BaTiO3/SrSn0.75Hf0.25O3 heterojunction on a (001) BaTiO3 substrate by a dielectric-dependent hybrid+SOC → Ev(BaTiO3) - Ev(SrHf0.25Sn0.75O3) 0.959 eV, calculated band gap of BaTiO3 3.187 eV, calculated band gap of SrSn0.75Hf0.25O3 5.518 eV
PbSn0.5Hf0.5O3/SrTiO3 heterojunction on a (001) KNbO3 substrate by a dielectric-dependent hybrid+SOC → Ev(PbHf0.5Sn0.5O3) - Ev(SrTiO3) 0.297 eV, calculated band gap of PbSn0.5Hf0.5O3 3.179 eV, calculated band gap of SrTiO3 3.355 eV
Ga0.625Al0.375N/Ga0.75In0.25N heterojunction on a (0001) ZnO substrate by HSE06+SOC (remark: this method failed a lab check: barrier for holes) → Ev(Al0.375Ga0.625N) - Ev(In0.25Ga0.75N) -0.358 eV
Ga0.875Al0.125As/ZnTe0.4375S0.5625 heterojunction on a (110) GaAs substrate by HSE06+SOC → Ev(Al0.125Ga0.875As) - Ev(ZnS0.5625Te0.4375) 0.493 eV, calculated band gap of Ga0.875Al0.125As 1.441 eV, calculated band gap of ZnTe0.4375S0.5625 2.202 eV
GaAs0.5P0.4375Sb0.0625/Ge heterojunction on a (110) GaAs substrate by HSE06+SOC → Ev(GaAs0.5P0.4375Sb0.0625) - Ev(Ge) -0.629 eV, calculated band gap of GaAs0.5P0.4375Sb0.0625 1.475 eV, calculated band gap of Ge 0.711 eV
Ge/AlP0.0625As0.9375 heterojunction on a (110) Ge substrate by HSE06+SOC → Ev(Ge) - Ev(AlAs0.9375P0.0625) 1.293 eV, calculated band gap of Ge 0.716 eV, calculated band gap of AlP0.0625As0.9375 1.984 eV
CdTe0.1875S0.8125/Al0.125Ga0.875As0.1875Sb0.8125 heterojunction on a (110) In0.75Ga0.25As substrate by HSE06+SOC → Ev(CdS0.8125Te0.1875) - Ev(Al0.125Ga0.875As0.1875Sb0.8125) -1.419 eV, calculated band gap of CdTe0.1875S0.8125 1.524 eV, calculated band gap of Al0.125Ga0.875As0.1875Sb0.8125 0.766 eV
β-Ga1.25Al0.75O3/β-Ga0.5Al1.5O3 heterojunction on a (001) β-Ga0.5Al1.5O3 substrate by a dielectric-dependent hybrid+SOC (remark: this method failed a lab check: barrier for holes) → Ev(β-Ga1.25Al0.75O3) - Ev(β-Ga0.5Al1.5O3) 0.189 eV
NaTa0.5Sb0.5O3/K0.5Ag0.5TaO3 on BiAl0.75Sc0.25O3(001) by a dielectric-dependent hybrid+SOC → Ev(NaTa0.5Sb0.5O3) - Ev(K0.5Ag0.5TaO3) -1.190 eV, calculated band gap of NaTa0.5Sb0.5O3 5.525 eV, calculated band gap of K0.5Ag0.5TaO3 3.246 eV
GaSb0.4375As0.5625/ZnTe0.5625S0.4375 heterojunction on a (110) GaSb0.4375As0.5625 substrate by HSE06+SOC → Ev(GaAs0.5625Sb0.4375) - Ev(ZnS0.4375Te0.5625) 0.798 eV, calculated band gap of GaSb0.4375As0.5625 0.747 eV, calculated band gap of ZnTe0.5625S0.4375 1.867 eV
SrSnO3/SrZrO3 heterojunction on a (001) Sr0.5Ca0.5HfO3 substrate by a dielectric-dependent hybrid+SOC → Ev(SrSnO3) - Ev(SrZrO3) -0.137 eV, calculated band gap of SrSnO3 4.326 eV, calculated band gap of SrZrO3 5.876 eV
CaSnO3/SrSnO3 on CaSnO3(001) by a dielectric-dependent hybrid+SOC → Ev(CaSnO3) - Ev(SrSnO3) -0.010 eV, calculated band gap of CaSnO3 4.986 eV, calculated band gap of SrSnO3 4.523 eV